Simulation summary

Calculations on the Be-Be pair (Be_B–Be_B) in h-boron nitride (at the measured lattice, charge +1, spin 3/2, about C1 symmetry, nucleus: N with 1 B at 1.43 Å and 2 Be at 1.58 to 1.62 Å, with the most spin) with DD-PBE0 on HSE06 geometries yield a ¹⁴N isotropic hyperfine coupling constant of 8.05 MHz, a ¹⁴N anisotropic hyperfine constant b (A∥ = a + 2b) of 11.7 MHz, an e²Qq/h (¹⁴N) of 5.85 MHz and a Voronoi spin population of the atom of 0.766 electrons.
With PBEsol ΔSCF on r2SCAN+rVV10 geometries, we obtain for a surface Ti atom (bonded to 8 Si, and to N of the adsorbate; 0.1 Å above the adsorbate-free surface's top heavy atom) beside intact adsorbed MeNH2 on bare C54-TiSi2(001) (coverage 0.64 per nm²) (remark: its lab check passed, but had no case like this; the thin slab distorts; the surface is metastable, as it has a lower form; its calibration, in a metal, may not carry over) a BE(Ti 2p3/2) relative to the Fermi edge with single-line experimental calibration of 453.97 eV.
Calculations on the band of the rock of CH3 bonded to N (mixed with the Hf-N stretch of N bonded to two C and Hf; skeletal bend at N bonded to two C and two Ru; the 4th highest in wavenumber of 4 such; 2 modes per cell) at the reacting site after the step Hf(NMe2)4 → Hf(NMe2)3* + NMe2* on bare (0001)-oriented Ru (supercell cross-section 1.0 nm²) with GGA-PBEsol (remark: not checked against measurements; the product may have lower forms) yield an infrared intensity per cell for polarization perpendicular to the surface of 4.2 km/mol.
With rev-vdW-DF2, we obtain for the band of the O-H stretch of weakly hydrogen-bonded OH bonded to Si (one mode per cell) at the reacting site after the step O-SiMe3* + Sn(NMe2)4 → O-Sn(NMe2)3* + SiMe3(NMe2) (earlier: SiMe3(NMe2) binds at O-H and loses NMe2 as HNMe2) on (101)-oriented alpha-cristobalite SiO2 with 4.9 Q3 Si-OH surface sites per nm² (supercell cross-section 1.6 nm²) (remark: not checked against measurements; the product may have lower forms) an infrared intensity per cell for polarization perpendicular to the surface of 4.4 km/mol.
With rev-vdW-DF2, we obtain for an ordered monolayer of the alcohol C18H38O (R-OH → RO* + H*, R = octadecyl, H* on a surface anion) on bare α-Al2O3(1-102) (remark: not checked against measurements; a small difference, which magnifies errors) an energy change per molecule added on taking the packing density from 2.74 to 4.11 per nm² (negative if energy is released) of -3.6 eV.
With r2SCAN+rVV10, we obtain for the band of the antisymmetric C-H stretch of CH3 bonded to N (the 3rd highest in wavenumber of 3 such; 2 modes per cell) at the reacting site after the step SiMe2(NMe2)2 → SiMe2(NMe2)* + NMe2* on (-111)-oriented monoclinic HfO2 with a bare surface (supercell cross-section 1.3 nm²) (remark: the product may have lower forms) an average length of the stretching bonds of 1.105 Å and a Cartesian harmonic force constant k coupling the two atoms along their bond of 26.2 eV/Å².
Calculations on the gas-phase ligand exchange Ti(CH3)2Cp2 + BH3 → TiH(CH3)Cp2 + BH2CH3 with transition-state theory with Eckart tunneling on PW6B95-D3(BJ)//ωB97X-D3(BJ) (remark: not checked against measurements; overstated, as the saddle lies below the reactants) yield a log10(k_∞/cm³ molecule⁻¹ s⁻¹) at 100 °C of -12.7, a log10(k_∞/cm³ molecule⁻¹ s⁻¹) at 200 °C of -12.9, a log10(k_∞/cm³ molecule⁻¹ s⁻¹) at 300 °C of -13.0 and a log10(k_∞/cm³ molecule⁻¹ s⁻¹) at 400 °C of -13.1.
Calculations on CH3OH adsorbed on Rh(111) precovered with 1.9 (EtCp) per nm² (1.57 nm² cell) with RPBE//rev-vdW-DF2 (remark: the same calculation in rev-vdW-DF2 missed its lab check on clean surfaces; the clean surface's cell may differ in width; it binds differently on the clean surface) yield a change in adsorption energy relative to the clean surface (positive = weaker binding) of 0.05 eV.
Calculations on thermal ALD of CuAl on Al/Cu-terminated η2-CuAl(001) (axes b < c < a) from [Cu(iPr-amd)]2, then Al(N(CH3)2)3, then H2 (doses: 10 Pa for 2 s then 100 Pa for 10 s then 100 Pa for 10 s, with 5 s purges, iPr-amd: N,N'-diisopropylacetamidinate) with a mean-field microkinetic model on rev-vdW-DF2 (worse than guessing on published processes) (remark: this model missed its lab check; growth from the precursor alone may be false; the precursor already loosens a ligand as it lands; the model has no sink for the precursor's carbon, so any that stays limits growth; the cycles deposit an excess of the co-reactant's metal, off the film's composition, with solid C favoured; the co-reactant alone keeps depositing its own metal) yield a net Al gain per ALD cycle at a substrate temperature of 300 °C of 56000 atoms/nm² and a net Cu gain per ALD cycle at a substrate temperature of 300 °C of 0.61 atoms/nm².
With r²SCAN, we obtain for a Ga atom (bonded to 4 O; 3.12 Å from the defect) at an O vacancy with one H 2.1 Å away (charge -1; as H on metal; the missing O was bonded to 3 Ga; the metals nearest to the vacant site are Ga at 1.5 Å, Ga at 1.6 Å, Ga at 2.1 Å, Ga at 3.2 Å and Zn at 3.3 Å) in amorphous Ga-Zn oxide (Ga:Zn = 5:1) (remark: not checked against measurements; a learned potential made the glass; metals trap two of the electrons; without the cell's charged background, about 0.2 eV higher per unit of positive charge; with the core hole its sign may differ) an initial-state gallium 1s core-electron binding energy minus its mean value in the film without defects of -0.06 eV and a defect-induced initial-state shift in the Ga 1s binding energy of the same atom of 0.18 eV.
Calculations on the Cl-Ca pair (Cl_O–Ca_Ga) in beta-gallia (C2/m, monoclinic) (charge +2, spin 1, on the Ga site with 4 O at a mean 1.84 Å and the O site with 3 Ga at a mean 1.91 Å, about C1 symmetry, nucleus: O with 3 Ga at 1.89 to 2.04 Å, 5.38 Å from the atom with the most spin) with HSE yield a ¹⁷O isotropic hyperfine coupling constant of -26.9 MHz, a ¹⁷O anisotropic hfi parameter (A∥ − a)/2 of -44.4 MHz, a ¹⁷O C_Q of -6.20 MHz, an EFG asymmetry parameter η of 0.54, a Voronoi spin population of the atom of 0.550 electrons and a l = 0 projected spin population in the atom's PAW sphere of 0.011 electrons.
Calculations on the reaction NH2* + H2O2 → OOH* + NH3 (surface group's replacement) on GaN(10-10) with NH2 and H coadsorbed on all surface Ga and N sites, respectively (one per site) (slab area 0.99 nm² per cell) with r2SCAN+rVV10 (remark: not checked against measurements) yield an E_a (from the adsorbed state) of 0.77 eV, a transition-state energy relative to the separated reactants of -0.14 eV and an activation energy of the back reaction from an intermediate of 0.31 eV.
With ωB97M-V/SMD//B3LYP-D4, we obtain for the aqueous cleavage of the Si-Ge bond of Si(OH)2-Ge on an edge of a ten-atom cage cut from silicon and capped with H, as on a (100) face, with Si elsewhere (a cluster model of SiGe) by water (3 further explicit waters, in pure water, associative path) (remark: this method missed its lab check; ωB97M-V's barriers for Ge and SiGe are far above those from measured etch rates) a ΔG‡(25 °C, largest rise from reactants or any earlier minimum) of 48.7 kJ mol⁻¹ and a per-bond log10 TST rate (rate in s⁻¹) in water alone at T = 25 °C of 4.3.
Calculations on Ti on free-standing 1L h-BN with an H-passivated single-ring hexavacancy, one H on each of its 6 edge atoms (in its adsorbed configuration) with r2SCAN+rVV10 yield a shortest Ti–H interatomic distance of 2.30 Å.
Calculations on interstitial O near the HfSiO4/Si(001) interface (0.7 Å into the Si from interface 2, the lower (001) face of Si against HfSiO4, bonded to 2 Si at charge 0) with HISS (remark: one site in one model; shallow levels aren't counted) yield a defect charge stable across the Si bandgap of 0.00 e.
Calculations on an extra Mo atom in amorphous Sc2O3 (charge +5, Fermi level at mid-gap, mean over cells' lowest sites) with r²SCAN (remark: not checked against measurements; a learned potential made the glass) yield a solution energy referenced to bulk Mo of -0.43 eV and a solution energy with a gas-phase Mo atom as reference of -6.05 eV.